First-principles data

Task: estimate the DFT-HSE06 result for Ge2TaNbS4 (space group P-6m2).
Answer: theoretical electronic band gap 0.00 eV

Q: What does DFT-HSE06 give for ordered BaTe₀.₅S₀.₅ (space group Pmmn, No. 59)?
A: The theoretical electronic band gap is 2.32 eV.

Q: What does r2SCAN+rVV10 give for SnCaCs₂Br₆ (space group Fm3̄m, No. 225)?
A: The theoretical electronic band gap is 3.42 eV.

Task: estimate the DFT-HSE06 result for BaZn₂B₂O₆ (space group P1̄, No. 2).
Answer: theoretical electronic band gap 5.00 eV

Task: estimate the DFT-HSE06 result for Mn₃CdI₈ (space group R3̄m, No. 166).
Answer: theoretical electronic band gap 2.68 eV

Q: What does DFT-HSE06 give for RuMoGe (space group P6̄m2, No. 187)?
A: The theoretical electronic band gap is 0.00 eV.

Task: estimate the DFT-HSE06 result for PaOBr (space group R3̄m, No. 166).
Answer: theoretical electronic band gap 1.06 eV

Task: estimate the DFT-HSE06 result for C₂₈H₃₈Cl₂Cu₂N₂P₂PtS₂ (space group P1̄, No. 2).
Answer: theoretical electronic band gap 3.33 eV

Task: estimate the DFT-HSE06 result for C₃H₉Cl₃MnN₂O₂ (space group Pca2₁, No. 29).
Answer: theoretical electronic band gap 5.23 eV

Task: estimate the r2SCAN+rVV10 result for YPSe₄ (space group P2₁/c, No. 14).
Answer: theoretical electronic band gap 1.50 eV

Q: What does DFT-HSE06 give for C₁₀H₁₀N₄S (space group P1̄, No. 2)?
A: The theoretical electronic band gap is 3.09 eV.

Q: What does DFT-HSE06 give for ULi₂O₃ (space group Cmmm, No. 65)?
A: The theoretical electronic band gap is 2.52 eV.

Task: estimate the DFT-r2SCAN result for RhMnTaTi (space group P4mm, No. 99).
Answer: theoretical electronic band gap 0.00 eV

Task: estimate the DFT-HSE06 result for CuTiF6 (space group P-1).
Answer: theoretical electronic band gap 4.52 eV

Q: What does DFT-HSE06 give for RhSrH₅ (space group Pbcm, No. 57)?
A: The theoretical electronic band gap is 2.54 eV.

Q: What does DFT-HSE06 give for AgIrBr6 (space group C2/m)?
A: The theoretical electronic band gap is 0.00 eV.

Q: What does DFT-r2SCAN give for Ce₅Li₅Si₄N₁₂ (space group P4̄b2, No. 117)?
A: The theoretical electronic band gap is 0.39 eV.

Q: What does DFT-HSE06 give for RbNa2PbF8 (space group P2/m)?
A: The theoretical electronic band gap is 4.51 eV.

Q: What does r2SCAN+rVV10 give for ZnAu₃Sr₂Sb₄ (space group P4̄m2, No. 115)?
A: The theoretical electronic band gap is 0.00 eV.

Task: estimate the DFT-HSE06 result for RhFeYGe₂ (space group I4̄m2, No. 119).
Answer: theoretical electronic band gap 0.00 eV

Q: What does DFT-r2SCAN give for Al₃Ba₄Si₅ (space group P6̄m2, No. 187)?
A: The theoretical electronic band gap is 0.00 eV.

Task: estimate the DFT-HSE06 result for ordered Ba₀.₅Sr₀.₅F₂ (space group P4/mmm, No. 123).
Answer: theoretical electronic band gap 8.53 eV

Task: estimate the DFT-r2SCAN result for Sc3RhIn2Al3 (space group P-62m).
Answer: theoretical electronic band gap 0.00 eV

Q: What does r2SCAN+U+rVV10 give for CoNiTlCl₆ (space group P312, No. 149)?
A: The theoretical electronic band gap is 1.62 eV.

Q: What does DFT-HSE06 give for CeSi (cerium monosilicide) (space group Pnma, No. 62)?
A: The theoretical electronic band gap is 0.00 eV.
In experiments on it, the band gap is 0 eV (FeB type, a metal, no gap).

Q: What does r2SCAN+rVV10 give for NbOCl3 (space group P42/mnm)?
A: The theoretical electronic band gap is 2.74 eV.

Task: estimate the DFT-r2SCAN result for ZnLi₂H₄ (space group Pnma, No. 62).
Answer: theoretical electronic band gap 3.81 eV

Q: What does DFT-HSE06 give for CsRb2Sb2Cl9 (space group P-3m1)?
A: The theoretical electronic band gap is 2.81 eV.

Q: What does DFT-r2SCAN give for Zn₂CuCa₂As₃ (space group P6₃/mmc, No. 194)?
A: The theoretical electronic band gap is 0.37 eV.

Q: What does DFT-HSE06 give for Mg₃Si₄O₁₂ (space group Cc, No. 9)?
A: The theoretical electronic band gap is 5.52 eV.

Task: estimate the DFT-HSE06 result for V₄MgS₈ (space group R3̄m, No. 166).
Answer: theoretical electronic band gap 0.00 eV

Task: estimate the DFT-r2SCAN result for DyHoMgS4 (space group Imma) (remark: 4f levels left out).
Answer: theoretical electronic band gap 2.24 eV